Computed values

Crystal & Symmetry & Method & Computed direct gap Eg,dir [eV] \\
\hline
Au1 Cs1 Cu1 I3 & Ama2, no. 40 & HSE06+D3(BJ) & 2.208 \\